Computed values

We ran HSE06 at r²SCAN's lattice on a Ge_Si-C_i pair in Si (charge +1, Cs symmetry, local vibrational mode: the highest of 2) and found that its harmonic wavenumber (64-site cell, one k-point) is 888 cm-1. When C on O's site next to C on Si's site in α-quartz SiO2 (P3221) (charge +1, C1 symmetry, local vibrational mode: the 3rd highest of 3) is calculated with PBEsol at r²SCAN's lattice (remark: its lab check passed, but had no case like this; may lie within the host's longitudinal optical band), the harmonic wavenumber is 1287 cm-1.